First-principles data

[RPBE ΔSCF on r²SCAN+rVV10 geometries] Ir(111) (clean surface), surface Ir atom (bonded to 9 Ir, and to O of the adsorbate; level with the adsorbate-free surface's top heavy atom) beside intact adsorbed H2O2, 0.98 nm⁻² coverage (remark: at best metastable, as a reacted form is lower): BE(Ir 4f7/2) relative to the Fermi edge with single-line experimental calibration = 60.64 eV, iridium 4f7/2 core-electron binding energy shift (ΔCEBE) from the same level in the substrate = -0.16 eV